With r²SCAN+rVV10, we obtain for the (001) surface of SrMoO4 (space group P21/c) (7.0 Å film) an electron affinity χ of 3.28 eV.
With TM, we obtain for the (11-20) surface of HgZn2S3 (space group P3m1) (9.7 Å film) an electron affinity χ of 4.20 eV.
Calculations on a (100)-oriented film of SrTeO4 (approximately 8 Å thick, with Se on the outermost O sites) with DFT (PBEsol) yield an electron affinity χ of 5.01 eV.
Calculations on the (100) facet of monoclinic ordered Si0.5Ge0.5 (space group C2, no. 5) (H-terminated 12.3 Å slab) with MS-PBEl yield an electron affinity χ of 3.40 eV.
Calculations on the (110) facet of monoclinic Ba2GeO2Te2 (space group P21/m, no. 11) (9.3-Å-thick slab) with DFT (r2SCAN) yield an electron affinity χ of 1.99 eV.
With r²SCAN+SOC, we obtain for the (001) facet of monoclinic Sr2TaN3 (space group C2/c, no. 15) (18.7-Å-thick slab) an electron affinity χ of 1.85 eV.
With mBEEF, we obtain for the (11-20) facet of rhombohedral KTlO2 (space group R-3m, no. 166) (3.4-Å-thick slab) an electron affinity χ of 2.82 eV.
With SOGGA, we obtain for the (100) facet of tetragonal ordered Mg0.4Cd0.6S (space group I-4m2, no. 119) (6.1-Å-thick slab) an electron affinity χ of 3.76 eV.
With GAM, we obtain for the (11-20) facet of rhombohedral ordered Hf0.5Ti0.5NiSi (space group R3m, no. 160) (4.0-Å-thick slab) an electron affinity χ of 3.67 eV.
Calculations on the (101) facet of tetragonal Ca3Al2O6 (space group I4/mmm, no. 139) (10.8-Å-thick slab) with r²SCAN+D4 yield an electron affinity χ of 1.71 eV.
With DFT (r2SCAN), we obtain for the (10-10) facet of hexagonal Na3Ba3AsSb2 (space group P-62m, no. 189) (14.4-Å-thick slab) an electron affinity χ of 2.02 eV.
With DFT (r2SCAN), we obtain for the (100) facet of tetragonal Cs2MgSnTe4 (space group I-42m, no. 121) (4.5-Å-thick slab) an electron affinity χ of 3.50 eV.
With HSEsol, we obtain for a (010) film of BeZnS2 (about 7 Å thick ({110} on the underlying cubic axes), with Se for the outermost S) an electron affinity χ of 3.00 eV.
Calculations on the (11-20) facet of rhombohedral ZnGa4As4S (space group R3m, no. 160) (7.9-Å-thick slab) with DFT (PBEsol) yield an electron affinity χ of 4.01 eV.
Calculations on the (110) facet of orthorhombic Sr2SnO4 (space group Cmce, no. 64) (7.8-Å-thick slab) with HISS yield an electron affinity χ of 1.74 eV.
With DFT (PBEsol), we obtain for the (010) surface of NbVO5 (space group P21/m) (9.2 Å film) an electron affinity χ of 5.24 eV.
With DFT (PBEsol), we obtain for the (110) facet of orthorhombic Rb3TaSe2Po2 (space group Fmm2, no. 42) (8.5-Å-thick slab) an electron affinity χ of 3.10 eV.
Calculations on the (100) facet of stishovite (SiO2) (space group P42/mnm, no. 136) (6.3-Å-thick slab) with DFT (PBEsol) yield an electron affinity χ of 4.05 eV. In experiments on SiO2 (amorphous), the electron affinity is 0.9 eV (298 K).
Calculations on the (100) facet of tetragonal CsLiMgS2 (space group I-4m2, no. 119) (6.2-Å-thick slab) with SCAN+rVV10 yield an electron affinity χ of 2.53 eV.
Calculations on a neutral Se-on-Sn antisite in a sheet of Hf2SnSe6 (36-atom cell) with DFT (r2SCAN) yield an electron affinity χ of 5.40 eV.
With DFT (LDA), we obtain for a sheet of SnZnSeTe (space group P63mc) (1 layer) (remark: doubtful) an electron affinity χ of 4.86 eV.
With rev-vdW-DF2, we obtain for a sheet of In3GaSe2S2 (space group Pm) (1 layer) (remark: doubtful) an electron affinity χ of 4.83 eV.
With hybrid DFT (HSE06), we obtain for the (110) facet of triclinic SrPS4 (space group P-1, no. 2) (10.8-Å-thick slab) an electron affinity χ of 3.25 eV.
With HSEsol, we obtain for the (010) facet of monoclinic Sc2Te3 (space group C2/m, no. 12) (12.2-Å-thick slab) an electron affinity χ of 4.12 eV.